First-principles data

bare Mo(110) versus amorphous TiO2 with 4.1 OH per nm², initial uptake of Mo(CO)6 with no inhibitor, precursor at 10 Pa / transition-state theory on optB88-vdW//r²SCAN+rVV10 (no better than guessing on published processes) (remark: r2SCAN+rVV10 missed its lab check on sticking probabilities; first steps on ideal surfaces, not a film's selectivity; one patch of a glass that a learned potential made; this approach missed its lab check on selectivity; uptake on Mo(110) may be too high) / log10 of the ratio of the uptake rate on Mo(110) to that on TiO$_2$ at 150 °C: 11.1 / log10 of the ratio of the uptake rate on Mo(110) to that on TiO$_2$ at 250 °C: 9.8 / log10 of the ratio of the uptake rate on Mo(110) to that on TiO$_2$ at 350 °C: 8.9